First-principles data

[LDA (VWN)] Li₆NAs in P6̄m2: theoretical electronic band gap = 0.27 eV
[GGA-PBEsol] CaMgGe2Si2 in R3m, -4.5% uniaxial strain along [1-100]: cell parameter a = 3.730 Å, lattice parameter c = 29.82 Å, mass per unit volume = 3.575 g/cm3, mean nearest-neighbor separation = 2.570 Å, min. Ge–1NN distance = 2.435 Å, longest Ge bond length in the first coordination shell = 2.470 Å
[HSE06@PBE] BaAlAsO₃F₂ in P6̄2c: theoretical electronic band gap = 3.47 eV
[GGA-PBE] MoSeTe, freestanding sheet, +1.5% biaxial strain in its plane: theoretical smallest valence-to-conduction band gap at the same k-point = 1.144 eV
[GGA-PBE] MnNBr in P6̄m2 (remark: not the ground state; doubtful: it includes the strain energy of another functional's geometry): formation enthalpy = -0.22 eV/atom
[GGA-PBE] In2GaAs3 in P63mc: formation enthalpy = -0.24 eV/atom
[SevenNet-0+D3(BJ) (machine-learned potential)] WS2, sheet, -2% biaxial strain in its plane: lowest ω_opt(Γ) (< 0 if imaginary) = 214.5 1/cm
[PET-OMat-S (machine-learned potential)] ordered CdS₀.₂Se₀.₄Te₀.₄ in R3m, -4.5% biaxial strain in the (0001) plane: strain energy E_s = 30.28 meV/atom, average in-plane stress (tensile positive) = -3.535 GPa